crystal  case  theory  remark  log10 of the Ru(0001)/SiOCH uptake rate ratio at 150 °C  log10 of the Ru(0001)/SiOCH uptake rate ratio at 250 °C  log10 of the Ru(0001)/SiOCH uptake rate ratio at 350 °C
bare Ru(0001) versus methylated amorphous SiO2 (a model of SiOCH), with 2.8 Si-CH3 and 1.4 OH per nm²  initial uptake of RuO4 after the inhibitor benzotriazole (100 Pa; a full layer wherever it stays), precursor at 10 Pa  transition-state theory on rev-vdW-DF2//r2SCAN+rVV10 (no better than guessing on published processes)  this method missed its lab check on sticking probabilities; first steps on ideal surfaces, not a film's selectivity; one patch of a glass that a learned potential made; the slab may have a lower form; this approach missed its lab check on selectivity; uptake on Ru(0001) may be too high; uptake on SiOCH may be too low  13.8  11.9  10.6